Ti3NbFe2 in P4/mmm, #123 by PBEsol -> atomic volume 13.9 Å^3/atom
Pt3Zn2 in R-3m, #166 by MACE-MPA-0 (machine-learned potential) -> atomic volume 15.0 Å^3/atom
SrNiCu2 in R-3m, #166 by MACE-MPA-0 (machine-learned potential) -> atomic volume 19.9 Å^3/atom
Mn3BeSe4 in P-43m, #215 by PBEsol (remark: not the ground state) -> atomic volume 22.6 Å^3/atom
In2Ga3P5 in I-4m2 by PET-OMat-S (machine-learned potential) -> atomic volume 23.0 Å^3/atom
In3P2Sb in I-4m2, #119 by LDA -> atomic volume 27.7 Å^3/atom
Ag2CuIn4 in C2/m, #12 by PET-MAD-S 1.6 (machine-learned potential) -> atomic volume 21.1 Å^3/atom
calcium peroxide (CaO2) in Immm, #71 by MACE-MPA-0 (machine-learned potential) -> atomic volume 13.1 Å^3/atom